Calculated properties

Formula	Symmetry	Theory	Result
RhIn6Sb2	P-62m	r²SCAN+rVV10	4d-projected local density of states at the Fermi level per eV per rhodium atom 0.42; 5s-projected local density of states at the Fermi level per eV per indium atom 0.14; 5p-projected local density of states at the Fermi level per eV per indium atom 0.18; 5s-projected local density of states at the Fermi level per eV per antimony atom 0.070; 5p-projected local density of states at the Fermi level per eV per antimony atom 0.27
Cs2BO3	P63/mmc	DFT (r2SCAN)	electron effective mass in the ab plane 9.2 m0; c-axis electron effective mass 16 m0
YNi4In	Cmmm	DFT (r2SCAN)	imaginary part of the interband dielectric function at 0.5 eV 89; imaginary part of the interband dielectric function at 0.75 eV 48; imaginary part of the interband dielectric function at 1 eV 38; imaginary part of the interband dielectric function at 1.25 eV 33; imaginary part of the interband dielectric function at 1.5 eV 25; imaginary part of the interband dielectric function at 2 eV 17
2H-niobium(IV) selenide	-	r²SCAN+rVV10	4d-projected local density of states at the Fermi level per eV per niobium atom 0.61; 4p-projected local density of states at the Fermi level per eV per selenium atom 0.089
La2Th2S7	Imm2	DFT (r2SCAN)	valence-band separation Ev1 − Ev2 0.05 eV
Ca2YSnO	P4/mmm	DFT (r2SCAN)	density of electronic states at εF 0.49 per eV per atom
bonshtedtite (sodium iron carbonate phosphate)	-	r²SCAN+U	ratio of bulk to shear moduli (K/G) 3.80; compressional wave velocity 5.64 km s⁻¹; sound velocity vT (shear mode) 2.49 km s⁻¹; average speed of sound 2.81 km s⁻¹; T_Debye 369 K; minimum phonon thermal conductivity 1.1 W/m-K
Nb2Zn	P42/mnm	DFT (r2SCAN)	imaginary part of the interband dielectric function at 0.5 eV 139; imaginary part of the interband dielectric function at 0.75 eV 78; imaginary part of the interband dielectric function at 1 eV 57; imaginary part of the interband dielectric function at 1.25 eV 46; imaginary part of the interband dielectric function at 1.5 eV 39; imaginary part of the interband dielectric function at 2 eV 26